Calculated properties

When antifluorite Li2Te (Fm-3m) is calculated with DFT-r2SCAN, the mean Bader charge (Li) is 0.88 e and the mean Bader charge (Te) is -1.76 e. When AlTi2V2S8 (Imm2) is calculated with DFT-r2SCAN, the distance to the next valence band of its spin is 0.24 eV. When RuRh7Pt4 (P-3m1) is calculated with DFT-r2SCAN, the states at the Fermi level is 1.37 per eV per atom. When Sr2UP3 (C2/m) is calculated with r2SCAN+rVV10, the electron density of states mass is 11 m_e, the effective density of conduction states at 300 K is 9.2e+20 per cm³, the distance to the next conduction band of its spin is 0.01 eV, the hole density of states mass is 22 m_e, the effective density of valence states at 300 K is 2.6e+21 per cm³ and the distance to the next valence band of its spin is 0.06 eV.